PBEsol predicts that Sn$_3$Fe$_6$Ti$_2$Hf (space group Immm) has a bulk modulus K of 203 GPa.

r2SCAN predicts that CaZn3In (space group I4mm) has a bulk modulus K of 56 GPa.

PBEsol predicts that NiCo$_3$RhNb (space group R3m) has a bulk modulus K of 239 GPa.

PET-MAD-S 1.6+D3(BJ) (machine-learned potential) gives TaKN$_2$ (space group I-42d) a bulk modulus K of 56 GPa.

SevenNet-0 (machine-learned potential) gives In$_3$LiSb$_2$Te$_2$ (space group P-4m2) a bulk modulus K of 27 GPa.

MACE-MPA-0 (machine-learned potential) gives Ag$_2$CaSiSTe$_3$ (space group Cm) a bulk modulus K of 30 GPa.

PBEsol gives La$_2$CaO$_4$ (space group Fd-3m) a bulk modulus K of 96 GPa.

PET-OMat-S (machine-learned potential) gives CdHg4Se4Te (space group Imm2) a bulk modulus K of 40 GPa.

PBEsol predicts that Mn$_6$V$_3$NbTa$_2$ (space group Cmmm) (remark: doubtful: it relaxed to a cell whose proportions differ from the given one's by over 8%) has a bulk modulus K of 254 GPa.

PBEsol gives scheelite-type rubidium pertechnetate (space group I4$_1$/a) a bulk modulus K of 20 GPa.

LDA gives InBa$_3$O (space group Pm-3m) a bulk modulus K of 41 GPa.

rVV10 gives Ti3S2Se4 (space group P3m1) a bulk modulus K of 39 GPa.

PBEsol predicts that Rb2Cu2HfS4 (space group C222) has a bulk modulus K of 35 GPa.

PET-OMat-S (machine-learned potential) predicts that SnFeMn$_2$ (space group F-43m) has a bulk modulus K of 114 GPa.

rVV10 gives Sn$_3$ZrS$_7$Se (space group P3m1) a bulk modulus K of 37 GPa.

PBEsol gives Pb$_3$SnS$_3$Se (space group Cm) a bulk modulus K of 58 GPa.

PBEsol predicts that Zn$_2$KCsP$_2$ (space group P-3m1) has a bulk modulus K of 40 GPa.

PBEsol predicts that NbAl4 (space group R-3m) has a bulk modulus K of 106 GPa.

HSE06 predicts that Pt$_4$Nb (space group I4/m) has a bulk modulus K of 272 GPa.

PBEsol predicts that GaZr$_2$C (space group P6$_3$/mmc) has a bulk modulus K of 137 GPa.

SevenNet-0 (machine-learned potential) predicts that sodium yttrium indium iodide (NaYIn2I6) (space group R3) has a bulk modulus K of 13 GPa.

PET-MAD-S 1.6+D3(BJ) (machine-learned potential) predicts that AuScBa$_2$O$_6$ (space group Fm-3m) has a bulk modulus K of 143 GPa.

PBEsol gives MoNb$_5$ (space group Cmmm) a bulk modulus K of 196 GPa.

PET-MAD-S 1.6 (machine-learned potential) gives LiTaN2 (space group I-42d) a bulk modulus K of 82 GPa.